Calculated properties

Within DFT (PBEsol), arsenic replacing silicon (AsSi) in cubic SrSi2 (1 in every 16 substituted) is found to have a substitution energy of -0.09 eV.
Within r²SCAN+rVV10, manganese replacing chromium (MnCr) in CrFrN2 (Fd-3m) (1 in every 8 substituted) is found to have a substitution energy of 0.80 eV.
Ruthenium replacing calcium (RuCa) in fluorite CaF2 (1 in every 8 substituted) was studied in PET-OMat-S (machine-learned potential) (remark: doubtful: the cell's symmetry or starting geometry may have kept it from a lower structure), where its substitution energy equals 9.60 eV.
Within PET-MAD-S 1.6 (machine-learned potential), bismuth replacing tin (BiSn) in hexagonal SnTi3 (1 in every 6 substituted) is found to have a substitution energy of 0.60 eV.
Mo substituting for Nb in NbS (P-3m1) (1 in 18) was studied in SevenNet-l3i5 (machine-learned potential), where its substitution energy equals 1.14 eV.
Within DFT (PBEsol), tin replacing arsenic (SnAs) in Sc3As2Se (C2/m) (1 in every 10 substituted) is found to have a substitution energy of 2.02 eV.
Within TM, bismuth replacing palladium (BiPd) in Pd2B (Pnnm) (1 in every 16 substituted) (remark: doubtful: it includes the strain energy of another functional's geometry) is found to have a substitution energy of 2.67 eV.
Within DFT (PBEsol), V substituting for Ti (3-fold site) in Ti2CoAl (Cm) (1 in 18) is found to have a substitution energy of 0.26 eV.
Within r2SCAN meta-GGA, gallium replacing silicon (GaSi) (site 1 of 2) in MoTa2Si2C5 (P3m1) (1 in every 8 substituted) is found to have a substitution energy of 0.47 eV.
Chromium replacing titanium (CrTi) in C15 Co2Ti (1 in every 8 substituted) was studied in SevenNet-0 (machine-learned potential), where its substitution energy equals 1.22 eV.
Within SevenNet-0+D3(BJ) (machine-learned potential), Pb substituting for La in hexagonal La2O3 (P-3m1) (1 in 18) is found to have a substitution energy of 6.14 eV.
Lithium replacing aluminum (LiAl) in AlTi2N MAX phase (1 in every 8 substituted) was studied in DFT (PBEsol), where its substitution energy equals 1.65 eV.